formula; symmetry; system; method; remark; result
SrTi(BO3)2; R-3, #148; electrons as charge carriers; HSE06 with spin–orbit coupling; -; "S at carrier concentration 1e+18 cm⁻³ and T = 900 K -853 μV K⁻¹; S at carrier concentration 1e+19 cm⁻³ and T = 900 K -654 μV K⁻¹; S at carrier concentration 1e+20 cm⁻³ and T = 900 K -456 μV K⁻¹; S at carrier concentration 1e+21 cm⁻³ and T = 900 K -262 μV K⁻¹"
SrIn2N2; P63/mmc; at 300 K; DFT (r2SCAN); -; "κL,a 17 W/m-K; κ_lat (b axis) 17 W/m-K; κ_lat (c axis) 10 W/m-K"
Cu2HgSiSe3S; Cm, #8; -; DFT (r2SCAN); -; "pressure coefficient of the highest-frequency mode 8.0 cm-1/GPa; γi of the highest-frequency mode 1.19; lowest mode Grüneisen constant from 50 cm-1 upwards 0.6; K 69 GPa"
HfCo2Si2; I4/mmm, #139; -; DFT (r2SCAN); -; "Drude plasma frequency 4.5 eV; vF,rms 0.51 ×10⁶ m/s; total density of states at EF (spin up + spin down) 0.40 per eV per atom; total e–ph coupling constant 0.22; electron-phonon coupling parameter for transport 0.24; energy below which phonons contribute 50% of the transport coupling constant λtr 19 meV"
Bi2Pd2O7; Fd-3m, #227; -; DFT (r2SCAN); -; formation enthalpy -0.87 eV per atom
cotunnite-type barium hydride; -; -; hybrid DFT (HSE06); -; "ε∞ 3.89; refraction index 1.97; refractive index anisotropy (Δn) 0.033; reflectivity below the band gap 0.107; high-frequency polarizability α∞ 6.50 Å³ per formula unit"
In3AsTe3; Cm; at 300 K; r²SCAN+rVV10; -; "median heat-carrier speed in the least thermally conductive direction 0.84 km s⁻¹; median heat-carrier lifetime in the least thermally conductive direction 24 ps"
cinnabar (mercury sulfide); P3_221, #154; at 300 K; r²SCAN+rVV10; -; "κL 1.2 W/m-K; phonon thermal conductivity of the isotopically pure crystal 1.2 W/m-K; lattice thermal conductivity of a polycrystal with 100 nm grains 1.0 W/m-K; thermal diffusivity of the lattice 0.75 mm²/s; ρc_v 1.62 MJ/(m³ K); anharmonic phonon linewidth as a percentage of phonon frequency (weighted by heat capacity) 3.2"
Ca(BF4)2 (calcium tetrafluoroborate); C2/m, #12; -; DFT (r2SCAN); without LO-TO splitting; highest-frequency Γ mode without LO–TO splitting 1183 1/cm
BiBO3 (bismuth orthoborate); P2_1/c, #14; holes in the valence band; r²SCAN with spin–orbit coupling; -; "highest power factor normalised by the relaxation time at 300 K 4.7 ×10¹⁰ W/(m K² s); highest power factor normalised by the relaxation time at 600 K 14 ×10¹⁰ W/(m K² s); highest power factor normalised by the relaxation time at 900 K 23 ×10¹⁰ W/(m K² s)"
AlSiSe3; P-31m, #162; -; hybrid DFT (HSE06); -; "ε∞ 6.77; refraction index 2.60; refractive index anisotropy (Δn) 0.620; reflectivity below the band gap 0.198; high-frequency polarizability α∞ 17.9 Å³ per formula unit"
BaMnH9; P63/mmc; -; DFT (r2SCAN); -; "averaged Ba self-IFC 69 N/m; averaged Mn self-IFC 1012 N/m; averaged H self-IFC 98 N/m"
MnSiF6; R-3; -; r²SCAN+U; -; "average Mn vibrational frequency ωav 198 1/cm; average Si vibrational frequency ωav 565 1/cm; average F vibrational frequency ωav 354 1/cm"
RuOCl2; Immm, #71; -; r²SCAN+rVV10 and HSE06; -; static relative permittivity 24.6
BaGe(AsO4)2; C2/m, #12; at 300 K; DFT (r2SCAN); -; "κL,a 2.2 W/m-K; κ_lat (b axis) 3.7 W/m-K; κ_lat (c axis) 1.8 W/m-K"
BaRh2B2; I4/mmm, #139; -; DFT (r2SCAN); -; "root mean square atomic displacement (Ba, ∥ c, 298 K) 0.087 Å; rms thermal displacement of Ba atoms normal to the c axis at 298 K 0.099 Å; root mean square atomic displacement (Rh, ∥ c, 298 K) 0.081 Å; rms thermal displacement of Rh atoms normal to the c axis at 298 K 0.056 Å; root mean square atomic displacement (B, ∥ c, 298 K) 0.101 Å; rms thermal displacement of B atoms normal to the c axis at 298 K 0.074 Å"